Simulation summary

Crystal, Space group, Case, Functional, Remark, Result, measured
rhombohedral Sc2InYN4, "R3m, no. 160", -, GW (G0W0@r²SCAN), -, calculated band gap 1.62 eV, -
hexagonal VCr3B8, "P6/mmm, no. 191", -, HSE06, -, volume 7.8 Å³/atom, -
Zr2N, I41/amd, +4.5% biaxial strain in the (001) plane, HSEsol, -, lowest optical phonon at the zone centre (negative if imaginary) 167.7 cm⁻¹, -
tetragonal ZrIr2Ni, "P4/mmm, no. 123", -, r²SCAN+rVV10, -, density of states within about 0.2 eV of the Fermi level 0.720 states/eV per atom; mean Fermi velocity 4.139 10⁵ m/s, -
YRuIrSi2, I-4m2, -, PET-OMat-S (machine-learned potential), -, shear modulus (Hill average) 93.91 GPa; Young's modulus (Hill average) 236.4 GPa; elastic constant C11 295.8 GPa; elastic constant C12 117.7 GPa; elastic constant C13 96.99 GPa; elastic constant C33 260.9 GPa, -
hexagonal PuCl3, "P63/m, no. 176", -, SOGGA, -, net moment 1.25 μB/atom, -
monoclinic TiVTa2C4, "P2/m, no. 10", -, r²SCAN, -, mean distance from the V site to its 6 nearest neighbours 2.151 Å, -
orthorhombic Mg2NiO3, "Immm, no. 71", uniaxial strain ε = -0.5% along [100], PBEsol+DMFT, -, calculated band gap 5.54 eV, -
cubic Tl4SbBi3, "P-43m, no. 215", -, PET-OMAD-S (machine-learned potential), -, energy of formation 0.22 eV/atom, -
La2YNi2, Cmmm, -, PBEsol, -, lowest optical phonon at the zone centre (negative if imaginary) 68.62 cm⁻¹; electron-phonon coupling constant λ 0.428; electrons' mean free path at 300 K 3.888 nm, -
monoclinic CaAl2O4, "P21/m, no. 11", biaxially strained by -0.8% in the (001) plane, PBEsol, -, calculated smallest direct gap 5.117 eV, -
orthorhombic Ti6Mn3Tl2In, "Cmmm, no. 65", -, r²SCAN, -, volume 16.2 Å³/atom, -
rhombohedral Mg3Ga2O6, "R3m, no. 160", in the unit cell of Mg3In2O6, evGW0@r²SCAN, -, calculated band gap 3.28 eV, -
tetragonal K2TlVSe4, "I-42m, no. 121", uniaxial strain ε = -1% along [001], LAK, -, calculated band gap 1.67 eV, -
monoclinic AuSn2, "C2/m, no. 12", -, mBEEF, doubtful: it relaxed to a cell whose proportions differ from the given one's by over 8%, calculated band gap 0.00 eV, "AuSn2 (Pbca): band gap 0 eV (a metal, no gap)"
orthorhombic Sc6GaN7, "Immm, no. 71", -, r²SCAN, -, volume 11.1 Å³/atom, -